Calculated properties

[HSE06 on r²SCAN geometries] B-substituted InGaZnO4 (R3m, 11.1% of the Zn sublattice, 1.4×10²¹ cm⁻³), gallium and zinc occupying different crystal layers, neutral dopant superlattice, r2SCAN cell parameters of the undoped host, site symmetry m (C_s), SOC excluded (remark: not checked against measurements; another form is close in energy, and other methods may prefer it): Fermi-surface band velocity as a fraction of the undoped band's, corrected for folding by the dopant superlattice = 1.01, fraction of spectral weight remaining in the unfolded band at the Fermi surface (FS) = 94 %, B-projected weight of the band at E_F = 0.4 %, percentage contribution of the replaced atom to the undoped band at the Fermi level = 0.9 %
[HSE06] cubic InAl3As4 (P-43m), Ni_In, alloy with ordered site occupancies (remark: this method missed its lab check on levels): ZPL position for hole capture by a center of charge -2 = 1.71 eV, relaxation energy for hole capture in charge state -2 = 0.15 eV, mean energy of the phonons coupled to hole capture by a centre of charge -2 = 29 meV, lower bound on the Huang–Rhys factor S for hole capture in charge state -2 = 5.1, classical barrier for nonradiative hole capture in charge state -2 = 4.06 eV, luminescence band maximum for radiative capture of a hole by the defect with charge -2 = 1.56 eV
[r²SCAN ΔSCF on r²SCAN+rVV10 geometries] fluorinated monoclinic HfO2(-111), with 18.3 F per nm², C atom (bonded to 2 H, C and Zn; C-C 1.53 Å, C-Zn 1.96 Å) of intact adsorbed ZnEt2, coverage 0.76 per nm² (remark: not checked against measurements; the surface is metastable, as it has a lower form; a bond of the surface opens): carbon 1s core-level binding energy shift relative to C with 2 H, C and Zn neighbours in gaseous diethylzinc = 0.18 eV, initial-state contribution to the C 1s core-level shift relative to C bonded to 2 H, C and Zn in gas-phase ZnEt2 = 1.46 eV, final-state (screening) part of the C 1s shift (relative to C bonded to 2 H, C and Zn in gaseous ZnEt2) = -1.28 eV
[PBEsol on HSE06 geometries] bixbyite In2O3 (Ia-3), Zn_In–N_O pair, charge +2, spin 1, on the In site with 6 O at a mean 2.19 Å, about C1 symmetry, nucleus: In with 5 O at 2.10 to 2.17 Å, 3.35 Å from the atom with the most spin (remark: the isotropic part lacks core polarization): indium-115 isotropic HFC constant = 33.7 MHz, ¹¹⁵In anisotropic HF coupling A_aniso (A∥ = A_iso + 2A_aniso) = 3.62 MHz
[r²SCAN molecular dynamics] initially bare amorphous InGaZnO4 surface with O replaced by 2 F (7.7 per nm²), recoil ejection of InF from the surface, kick along the outward normal to the group InF as a whole with ligands that it shared with its neighbours, which has 2 In-O, 3 In-F and 1 F-Zn bonds to the surface and whose In lies 1.78 Å below the highest atom, 1.16 nm² cell at 0 K, one trajectory after a recoil of 9.486 eV (remark: may be off, as the trajectory didn't conserve energy well; a learned potential made the glass): increase in potential energy at t = 15.22 fs = 1.14 eV, increase in potential energy at t = 31.8 fs = 2.19 eV, increase in potential energy at t = 48.55 fs = 3.69 eV, increase in potential energy at t = 66.69 fs = 4.42 eV, increase in potential energy at t = 90.94 fs = 5.03 eV, increase in potential energy at t = 121.6 fs = 6.48 eV
[r2SCAN] additional C atom in a-W64B20N16, one model cell, minimum-energy site, neighbouring W atoms at 2.06, 2.08, 2.12, 2.25 and 2.26 Å (remark: a most stable site has a host atom moved to another place, and a lower one may have been missed; a learned potential made the glass): Bader atomic charge q(C) = -1.42 e, approximate V̄_C per atom = 1.8 Å3, largest shift in a host atom's position (one boron atom) = 4.08 Å
[HSE06 on r²SCAN geometries] non-crystalline In–Ga–Zn oxide with [In]:[Ga]:[Zn] = 1:2:1, Ga atom (bonded to 4 O; 2.85 Å from the defect) at an O vacancy (charge +2; the missing O was bonded to 1 In, 1 Ga and 1 Zn; nearest metals Zn at 2.5 Å, In at 2.8 Å, Ga at 2.9 Å, Ga at 3.2 Å and Zn at 3.3 Å) (remark: such values missed their lab check; a learned potential made the glass): quadrupole interaction constant C_Q of the ⁷¹Ga nucleus = 23.0 MHz
[r²SCAN with half a core hole] non-crystalline In–Ga–Zn oxide with [In]:[Ga]:[Zn] = 3:2:1, O atom (neighbours Ga at 1.81 Å (which has 4 O), Ga at 1.88 Å (5 O), In at 2.10 Å (6 O); 3.44 Å from the defect) at an O vacancy (charge 0; the missing O was bonded to 3 In and 1 Ga; nearest metals In at 1.9 Å, In at 2.1 Å, In at 2.4 Å, Ga at 2.4 Å and Ga at 3.7 Å), spectral broadening 1 eV, measured ZnO peak used as the energy calibration standard (remark: not checked against measurements; a learned potential made the glass; it may ionize in a larger cell): cross section at the 1st of 4 maxima in the O K-edge NEXAFS spectrum = 0.80 Mb, X-ray absorption cross-section σ at the 2nd of 4 O K-edge peaks = 0.85 Mb, O K-edge absorption cross section at the 3rd of 4 peaks = 1.22 Mb, photoabsorption cross-section σ at O K-edge peak 4 of 4 = 0.43 Mb
[r2SCAN] cubic AlP (F-43m), [100] tensile deformation with full transverse and shear relaxation (remark: not checked against measurements; in r2SCAN an instability sets in before the peak): critical engineering strain ε_c at peak tensile stress = 37.5 %
[G0W0@ωB97X-D3(BJ)//ωB97X-D3(BJ)] gaseous HfCp2H, name: bis(cyclopentadienyl)hydridohafnium (remark: not checked against measurements): vertical ionization energy from occupied level 1 (counted from the HOMO, degenerate levels as one) = 5.6 eV, vertical ionization energy from occupied level 2 (counted from the HOMO, degenerate levels as one) = 9.0 eV, vertical ionization energy from occupied level 3 (counted from the HOMO, degenerate levels as one) = 9.2 eV, vertical ionization energy from occupied level 4 (counted from the HOMO, degenerate levels as one) = 9.3 eV, vertical ionization energy from occupied level 5 (counted from the HOMO, degenerate levels as one) = 12.8 eV, vertical ionization energy from occupied level 6 (counted from the HOMO, degenerate levels as one) = 13.2 eV
[r²SCAN+rVV10 on r²SCAN geometries] tetragonal MoSi2 (I4/mmm), cleavage along a (001) plane doped with Hf at Mo sites, C11b-type structure, Hf coverage 2.44 nm⁻² (1 per 4 in-plane primitive cells), neutral supercell, cut across a 1.33 Å interplanar gap, both faces Si-terminated (remark: not checked against measurements): W_sep(with Hf) − W_sep(pure) per Hf atom for rigid cleavage = -0.71 eV, critical stress σ_c for rigid cleavage, estimated at the r²SCAN peak-stress opening = 34.6 GPa, relative change in peak traction compared with the pure crystal, estimated at the r2SCAN peak opening = -4.7 %
[LAK on r²SCAN geometries] GaP (space group F-43m) doped with 7.7×10²⁰ cm⁻³ B occupying 3.12% of the Ga sublattice, periodically repeated neutral dopants, lattice constants fixed at the undoped r2SCAN values, no SOC (remark: not checked against measurements): CB group velocity divided by that of the pristine host, corrected for supercell folding and taken at the level one electron per impurity atom would reach = 0.95, unfolded conduction band (CB) weight at the Fermi level for an electron density equal to the dopant density = 83 %, B character of the conduction band at the Fermi level corresponding to one electron per dopant = 3.0 %, host CB weight on the substitution site before doping (at E_F for one electron per dopant) = 1.9 %
[r²SCAN+rVV10] Si(001)-(2×1) slab with the remaining surface sites passivated by hydrogen, band of the Si-H stretch of SiH3 bonded to C (2 modes per cell) at the reacting site after the step Si2H6(g) → SiH3* + SiH3* (at the two atoms of one dimer (bare Si and bare C)), 2.4 nm² surface cell (remark: the product may have lower forms): average length of the stretching bonds = 1.487 Å, bond-parallel Cartesian force constant k_∥ between the two bonded atoms = 16.1 eV/Å²
[DD-PBE0 on HSE06 geometries] monoclinic ZrO2 (P2_1/c), Hf_Zr–Al_Zr pair, charge 0, spin 1/2, about C1 symmetry, nucleus: O with 1 Al at 1.85 Å and 2 Zr at 2.04 to 2.16 Å, 2.68 Å from the atom with the most spin (remark: a lower, rearranged state exists): isotropic part of the ¹⁷O hyperfine tensor = -5.96 MHz, A_dip(¹⁷O) (A∥ = A_iso + 2A_dip) = -6.02 MHz, electric quadrupole interaction constant eQV_zz/h of O-17 = -0.98 MHz, ∫(ρ↑ − ρ↓) dV over the atom's Voronoi cell = 0.033 electrons
[r2SCAN] H_i defect in amorphous In-Ga-Sn oxide, cation ratio In:Ga:Sn = 4:1:1, defect charge -1, H bridging two In at 1.84 and 1.94 Å, H to nearest O 2.50 Å (remark: a learned potential made the glass; this method's wavenumbers just missed their lab check): highest H vibrational frequency in the harmonic approximation = 1468 cm-1, Bader atomic charge of H = -0.42 e
[B3LYP-D4/C-PCM] second intermediate in the aqueous cleavage of the Si-O bond of SiF3-OTi(OH)3 (a cluster model of a silicate of Ti) by water, 3 further explicit waters, in pure water, associative path; at this point: adduct: d(Si–O) for the bond to the leaving group = 1.762 Å